Computed values

GGA-PBE run on Ba2SrZr2SnO9 [P3m1], +2% biaxial strain in the (0001) plane (remark: doubtful) finished: ΔE vs. the undeformed cell = 9.771 meV/atom